- N2ScTi in P4/nmm: r2SCAN transparency bandwidth above the lowest plasmon energy 0.00 eV, hyperbolic bandwidth 0.40 eV, chroma C* 5, CIELAB L* 52, color coordinate a* 3, yellowness (b*) -4
- K2Au in Cmcm: r2SCAN transparency bandwidth above the lowest plasmon energy 0.80 eV, hyperbolic bandwidth 0.00 eV, chroma C* 39, CIELAB L* 49, color coordinate a* 14, yellowness (b*) 37
- CsCl-type AlPd: r2SCAN+rVV10 transparency bandwidth above the lowest plasmon energy 0.00 eV, hyperbolic bandwidth 0.00 eV, chroma C* 48, CIELAB L* 79, color coordinate a* 29, yellowness (b*) 38
- barium silicide in P6/mmm: r2SCAN transparency bandwidth above the lowest plasmon energy 0.00 eV, hyperbolic bandwidth 0.09 eV, chroma C* 23, CIELAB L* 67, color coordinate a* 21, yellowness (b*) 8
- RbNi3Se4 in P6/mmm: r2SCAN transparency bandwidth above the lowest plasmon energy 0.22 eV, hyperbolic bandwidth 0.26 eV, chroma C* 10, CIELAB L* 64, color coordinate a* 10, yellowness (b*) 2
- B5CaSi in P4mm: r2SCAN transparency bandwidth above the lowest plasmon energy 0.12 eV, hyperbolic bandwidth 0.43 eV, chroma C* 12, CIELAB L* 53, color coordinate a* 1, yellowness (b*) -12
- AuC3K in P-3m1: r2SCAN+rVV10 transparency bandwidth above the lowest plasmon energy 0.00 eV, hyperbolic bandwidth 1.17 eV, chroma C* 13, CIELAB L* 63, color coordinate a* 2, yellowness (b*) 13
- Ca3K9Rh4Si4 in P4/mmm: r2SCAN transparency bandwidth above the lowest plasmon energy 0.00 eV, hyperbolic bandwidth 0.00 eV, chroma C* 15, CIELAB L* 75, color coordinate a* -1, yellowness (b*) 15
- MoNaO3 in Pnma: r2SCAN transparency bandwidth above the lowest plasmon energy 1.27 eV, hyperbolic bandwidth 0.00 eV, chroma C* 78, CIELAB L* 62, color coordinate a* 53, yellowness (b*) 58
- AuIr2S4 in P2/m: r2SCAN transparency bandwidth above the lowest plasmon energy 0.00 eV, hyperbolic bandwidth 0.16 eV, chroma C* 6, CIELAB L* 61, color coordinate a* -2, yellowness (b*) -5
- LuTe in P-6m2: r2SCAN+rVV10 transparency bandwidth above the lowest plasmon energy 0.47 eV, hyperbolic bandwidth 0.00 eV, chroma C* 5, CIELAB L* 66, color coordinate a* 1, yellowness (b*) -4
- ScHfTi2N4 in P4/mmm: r2SCAN transparency bandwidth above the lowest plasmon energy 0.00 eV, hyperbolic bandwidth 0.00 eV, chroma C* 63, CIELAB L* 78, color coordinate a* 10, yellowness (b*) 62
- LiO3Sc2 in Immm: r2SCAN transparency bandwidth above the lowest plasmon energy 3.27 eV, hyperbolic bandwidth 0.25 eV, chroma C* 52, CIELAB L* 68, color coordinate a* 7, yellowness (b*) 51
- CuGeSr in P6_3/mmc: r2SCAN transparency bandwidth above the lowest plasmon energy 0.00 eV, hyperbolic bandwidth 0.65 eV, chroma C* 8, CIELAB L* 84, color coordinate a* -5, yellowness (b*) 7
- Cu4KP2 in R-3m: r2SCAN+rVV10 transparency bandwidth above the lowest plasmon energy 0.07 eV, hyperbolic bandwidth 1.09 eV, chroma C* 7, CIELAB L* 67, color coordinate a* -3, yellowness (b*) -6
- BaNb2O6Sr in P4/mmm: r2SCAN transparency bandwidth above the lowest plasmon energy 0.55 eV, hyperbolic bandwidth 0.00 eV, chroma C* 82, CIELAB L* 58, color coordinate a* 60, yellowness (b*) 55
- Sr2C6P in P-3m1: r2SCAN+rVV10 transparency bandwidth above the lowest plasmon energy 0.00 eV, hyperbolic bandwidth 1.02 eV, chroma C* 6, CIELAB L* 46, color coordinate a* 2, yellowness (b*) -6
- CsSe in P6_3/m: r2SCAN transparency bandwidth above the lowest plasmon energy 1.26 eV, hyperbolic bandwidth 1.31 eV, chroma C* 9, CIELAB L* 36, color coordinate a* 0.00, yellowness (b*) -9
- AcCu3O6Sr2 in C2/m: r2SCAN+rVV10 transparency bandwidth above the lowest plasmon energy 0.32 eV, hyperbolic bandwidth 1.44 eV, chroma C* 18, CIELAB L* 40, color coordinate a* 11, yellowness (b*) -14
- Br2FRu in Immm: r2SCAN+rVV10 transparency bandwidth above the lowest plasmon energy 1.06 eV, hyperbolic bandwidth 0.80 eV, chroma C* 4, CIELAB L* 52, color coordinate a* -2, yellowness (b*) 3
- BaCuSb2 in P4/nmm: r2SCAN+rVV10 transparency bandwidth above the lowest plasmon energy 0.00 eV, hyperbolic bandwidth 0.92 eV, chroma C* 21, CIELAB L* 64, color coordinate a* 21, yellowness (b*) 2
- δ-yttrium(II) hydride: r2SCAN+rVV10 transparency bandwidth above the lowest plasmon energy 0.38 eV, hyperbolic bandwidth 0.00 eV, chroma C* 16, CIELAB L* 53, color coordinate a* -10, yellowness (b*) -13
- AgH2Li3 in P-3m1: r2SCAN transparency bandwidth above the lowest plasmon energy 0.09 eV, hyperbolic bandwidth 1.77 eV, chroma C* 18, CIELAB L* 79, color coordinate a* -7, yellowness (b*) 16
- MoS4Ta in P3m1: r2SCAN transparency bandwidth above the lowest plasmon energy 0.00 eV, hyperbolic bandwidth 0.50 eV, chroma C* 13, CIELAB L* 63, color coordinate a* 2, yellowness (b*) -13